Computed values

[PBE0] beta-trisilicon tetranitride, Si_N–H_i complex: (2+/0) thermodynamic transition level above the valence band edge = 2.15 eV, (0/2-) thermodynamic transition level above the valence band edge = 4.88 eV